Compound & Symmetry & System & Theory & Substitution energy E_sub [eV] \\
\hline
monoclinic Y2Ru2BSi2 & C2/m & Ga at the B position, 1-in-4 replacement & r²SCAN+D3(BJ)-ATM & 1.73 \\
L10 CoPt & - & Sc at the Co position, 1-in-16 replacement & DFT-PBEsol & -2.38 \\